Compound, Symmetry, Method, ΔE_mix vs. I-42d ZnSiP2 and I-42d ZnSiAs2 [meV/atom]
Zn2Si2AsP3, "C2, No. 5", DFT-HSE06, 4.265